Simulation summary

hybrid DFT (HSE06) predicts that an Y dopant on a Hf site (Y_Hf) in HfCuGe2 in P4/nmm (1 of 8 replaced) has a density of states within about 0.4 eV of the Fermi level of 0.322 states/eV per atom.

BEEF-vdW gives a Nb dopant on a Ta site (Nb_Ta) in TaMnPd6 in P4/mmm (1 of 4 replaced) a density of states within about 0.4 eV of the Fermi level of 0.392 states/eV per atom, a spin polarisation near the Fermi level of 21.40 %, a net spin moment of the cell of 18.28 μB and a largest spin moment on one atom of 4.039 μB.

DFT (r2SCAN) gives La8Sb5S3 in R-3m a density of states within about 0.4 eV of the Fermi level of 0.383 states/eV per atom, a shear modulus (Hill average) of 35.94 GPa, a Young's modulus (Hill average) of 90.53 GPa, an elastic constant C11 of 107.7 GPa, an elastic constant C12 of 34.03 GPa and an elastic constant C13 of 47.11 GPa.

WC predicts that KRbCoF6 in F-43m (remark: doubtful: the run may have ended in a false, metastable or unconverged electronic or spin state) has a density of states within about 0.4 eV of the Fermi level of 0.725 states/eV per atom, a spin polarisation near the Fermi level of -22.76 % and a largest spin moment on one atom of 2.906 μB.

DFT (PBEsol) gives an Au dopant on a Pd site (Au_Pd) (next to 8 Pd, 1 Ru and 5 Ti) in Ti3RuPd4 in P4/mmm (1 of 16 replaced) a density of states within about 0.4 eV of the Fermi level of 0.562 states/eV per atom.

hybrid DFT (HSE06) predicts that a neutral Li-on-Ir antisite in LiIrF6 in R-3 (32-atom cell) has a density of states within about 0.4 eV of the Fermi level of 0.119 states/eV per atom, a spin polarisation near the Fermi level of -99.72 %, a net spin moment of the cell of 4 μB and a largest spin moment on one atom of 1.231 μB.

hybrid DFT (HSE06) gives Zr2Rh25 in Immm (dopants close together) a density of states within about 0.4 eV of the Fermi level of 0.847 states/eV per atom.

N12 gives Sn6Si5C in Cm a density of states within about 0.4 eV of the Fermi level of 0.142 states/eV per atom.

TPSS gives RhP3 in Im-3 a density of states within about 0.4 eV of the Fermi level of 0.134 states/eV per atom.

HSE12 gives WRh3 in P63/mmc a density of states within about 0.4 eV of the Fermi level of 0.480 states/eV per atom.

DFT (r2SCAN) gives a Zr dopant on a vanadium site (Zr_V) in Ta2V3Mo in R-3m (1 of 12 replaced) (remark: doubtful: the average over energy may be far from the value at the Fermi level itself, and can even change the other way) a density of states within about 0.4 eV of the Fermi level of 0.765 states/eV per atom.

hybrid DFT (HSE06) gives Hf3Zr3C4N2 in P-3m1 a density of states within about 0.4 eV of the Fermi level of 0.151 states/eV per atom.

SOGGA gives an Y dopant on a Hf site (Y_Hf) (12-fold site) in Hf4ZrRh in P4/mmm (12.5% Y-doped) a density of states within about 0.4 eV of the Fermi level of 1.156 states/eV per atom.

DFT (PBEsol) gives CoAg2Al2 in I4mm a density of states within about 0.4 eV of the Fermi level of 0.496 states/eV per atom, a spin polarisation near the Fermi level of -6.74 % and a largest spin moment on one atom of 0.444 μB.

r2SCAN+SOC gives a neutral C interstitial defect (C_i) in Zr3Ir2RhAl3 in P31m (27-atom supercell) a density of states within about 0.4 eV of the Fermi level of 0.501 states/eV per atom.

vdW-DF3-opt1 gives a neutral Li-on-Sb antisite defect (Li_Sb) in Li2PdSb in F-43m (32-atom supercell) a density of states within about 0.4 eV of the Fermi level of 0.315 states/eV per atom.